Calculated properties

Q: What does r2SCAN meta-GGA give for the (01-12) surface of Zr2C (P-3m1)?
A: The E$_{vac}$ − E$_{F}$ is 3.3 eV.